First-principles data

1. As vacancy near the interface of pseudomorphic In0.5Al0.5As on In0.5Ga0.5As(001), d_int = 9.5 Å in In0.5Ga0.5As (interface #2), 1NN shell: 2 Ga, 2 In: HSE (remark: one site in one model; one charge is only metastable; not converged with the cell's size; this method missed its lab check; includes rebonding) vertical charge transition level above the In0.5Ga0.5As VBM (charge -1 → -2) 1.58 eV, reorganization energy in the final charge state, q = -1 → -2 0.42 eV, vertical charge transition level above the In0.5Ga0.5As VBM (charge -2 → -1) 0.67 eV, reorganization energy in the final charge state, q = -2 → -1 0.49 eV, offset ΔQ of the potential energy minima in the configuration coordinate diagram, -1/-2 9.0 amu^½ Å
2. near-interface interstitial H atom in the pseudomorphic In0.5Ga0.5As-on-InP(001) stack, depth 3.4 Å in InP from interface 1, P-bonded (1) at charge +1, In-bonded (1) at charge -1: HSE (remark: one site in one model; one charge is only metastable; its depth differs with its charge; this method missed its lab check; includes rebonding) vertical charge transition level above the In0.5Ga0.5As VBM (charge 0 → -1) 1.27 eV, reorganization energy in the final charge state, q = 0 → -1 0.73 eV, offset ΔQ of the potential energy minima in the configuration coordinate diagram, 0/-1 7.8 amu^½ Å